Within rev-vdW-DF2//r2SCAN+rVV10, a neutral Zn atom on In's site in clean InP(110) surface (1.47 nm² supercell) (remark: r2SCAN+rVV10 missed its lab check; may include the trapping of the dopant's carrier) is found to have a total-energy difference E_surface layer − E_6th layer of -0.01 eV, a segregation energy from the sixth atomic layer to the second atomic layer, negative if favourable of 0.18 eV, a segregation energy, 6th atomic layer → 3rd atomic layer (negative = favourable) of 0.00 eV and an E_seg, 6th → 4th layer (negative if favorable) of -0.01 eV. A neutral P atom on Ge's site in chlorine-terminated Ge(110) surface (1.36 nm² supercell) was studied in HSE06-D3(BJ)//r2SCAN+rVV10 (remark: r2SCAN+rVV10 missed its lab check; includes the strain of a crowded layer; its electronic state is in doubt), where its total-energy difference E_surface layer − E_6th layer equals -0.30 eV, its segregation energy from the sixth atomic layer to the second atomic layer, negative if favourable equals -0.14 eV, its segregation energy, 6th atomic layer → 3rd atomic layer (negative = favourable) equals -0.01 eV, its E_seg, 6th → 4th layer (negative if favorable) equals -0.01 eV and its segregation energy from the sixth atomic layer to the top atomic layer, with that site's Cl gone to the gas as ½ Cl2 (negative if favourable) equals -0.29 eV. A neutral Sn atom on Si's site in chlorine-terminated Si(110) surface (1.25 nm² supercell) was studied in ωB97M-V//r2SCAN+rVV10 (remark: r2SCAN+rVV10 missed its lab check; includes the strain of a crowded layer), where its total-energy difference E_surface layer − E_6th layer equals 0.26 eV, its segregation energy from the sixth atomic layer to the second atomic layer, negative if favourable equals -0.05 eV, its segregation energy, 6th atomic layer → 3rd atomic layer (negative = favourable) equals -0.06 eV and its E_seg, 6th → 4th layer (negative if favorable) equals -0.04 eV. Within rev-vdW-DF2//r2SCAN+rVV10, a neutral Sb atom on As's site in clean GaAs(110) (1.35 nm² cell) (remark: r2SCAN+rVV10 missed its lab check) is found to have a total-energy difference E_surface layer − E_6th layer of -0.39 eV, a segregation energy from the sixth atomic layer to the second atomic layer, negative if favourable of -0.08 eV, a segregation energy, 6th atomic layer → 3rd atomic layer (negative = favourable) of -0.08 eV and an E_seg, 6th → 4th layer (negative if favorable) of -0.01 eV. Within r2SCAN+rVV10, a neutral C atom on N's site in clean InN(101̄0) surface (1.61 nm² supercell) (remark: this method missed its lab check) is found to have a total-energy difference E_surface layer − E_6th layer of -0.68 eV, a segregation energy from the sixth atomic layer to the second atomic layer, negative if favourable of -0.44 eV, a segregation energy, 6th atomic layer → 3rd atomic layer (negative = favourable) of -0.25 eV and an E_seg, 6th → 4th layer (negative if favorable) of -0.08 eV. A neutral C atom on N's site in pristine GaN(101̄0) surface with +3.0% strain applied in the surface plane (1.40 nm² supercell) was studied in rev-vdW-DF2//r2SCAN+rVV10 (remark: r2SCAN+rVV10 missed its lab check), where its total-energy difference E_surface layer − E_6th layer equals -0.56 eV, its segregation energy from the sixth atomic layer to the second atomic layer, negative if favourable equals -0.47 eV, its segregation energy, 6th atomic layer → 3rd atomic layer (negative = favourable) equals -0.37 eV and its E_seg, 6th → 4th layer (negative if favorable) equals -0.16 eV.